Simulation summary

ordered Sc$_{0.25}$Al$_{0.75}$N (Amm2), at 8 GPa by hybrid DFT (HSE06) -> calculated smallest direct gap 4.460 eV
RbH$_2$PO$_3$S (Cm) by hybrid DFT (HSE06) -> calculated smallest direct gap 5.922 eV
KCoO$_2$ (P4/nmm) by B3LYP (remark: not the ground state) -> calculated band gap 2.85 eV
GeSi3 (P2/m) by optPBE-vdW -> highest zone-centre vibration of the computed cell 484.5 cm⁻¹